First-principles data

| formula | symmetry | system | expt. | functional | result |
|---|---|---|---|---|---|
| rhombohedral BeTe5Zn4 | R3m | - | - | r²SCAN+D3(BJ)-ATM | theoretical min. direct gap 2.126 eV |
| B2AsSb | R3m | +1.6% biaxial strain in the (0001) plane | - | PBEsol+D3 | theoretical min. direct gap 1.253 eV |
| trigonal Ca2In2S5 | P-3m1 | (0001) plane strained biaxially by -1.6% | - | vdW-DF2 | theoretical min. direct gap 0.447 eV |
| triclinic BMgNaO3 | P-1 | - | - | hybrid DFT (HSE06) | theoretical min. direct gap 5.924 eV |
| rhombohedral CdPb3S5Sn | R3m | - | - | r²SCAN-L | theoretical min. direct gap 0.621 eV |
| orthorhombic AuNaS | Cmcm | - | - | r²SCAN0 | theoretical min. direct gap 4.244 eV |
| orthorhombic osmium tetraphosphide (OsP4) | C2221 | - | OsP4 (h, triclinic, P-1): band gap = 0.6 eV (powder, 450 to 500 K, thermal gap, twice the resistivity activation energy, resistivity vs temperature) | TPSS | theoretical min. direct gap 1.079 eV |
| monoclinic InS3Sc | P21/m | uniaxial ε_[010] = +1.5%, ε_⊥ = 0 | - | DD-RSH-CAM | theoretical min. direct gap 3.441 eV |
| Mg2GeO4 | Fddd | - | Mg2GeO4 (spinel, Fd-3m): optical gap = 5.1 eV (film, spectroscopic ellipsometry) | HISS | theoretical min. direct gap 6.076 eV |
| GeClI | Pnma | on the lattice of SnClI | - | SCAN0 | theoretical min. direct gap 3.786 eV |
| cubic AuCa2P | Fm-3m | - | - | rSCAN | theoretical min. direct gap 0.683 eV |
| orthorhombic Cd4SSe4Zn | Imm2 | [100]–[010] shear strain: +4.5% | - | hybrid DFT (HSE06) | theoretical min. direct gap 1.577 eV; strain-induced change in total energy 1.940 meV/atom; shear stress σ_s 0.512 GPa |
| rhombohedral Hg2Se4TeZn3 | R3m | at 8 GPa | - | hybrid DFT (HSE06) | theoretical min. direct gap 0.806 eV |
| hexagonal alumina (Al2O3) | P63/mmc | at 12 GPa | Al2O3 (α, R-3c) at ambient pressure: band gap = 8.7 eV (single crystal) | hybrid DFT (HSE06) | theoretical min. direct gap 6.651 eV |
| orthorhombic BeCdSeTe | Pmm2 | - | - | hybrid DFT (HSE06) | theoretical min. direct gap 1.827 eV |
| bixbyite indium oxide | - | (001) plane strained biaxially by +1.2% | unstrained In2O3 (bixbyite, Ia-3): band gap = 2.9 eV (direct) | evGW0@PBEsol | theoretical min. direct gap 1.732 eV |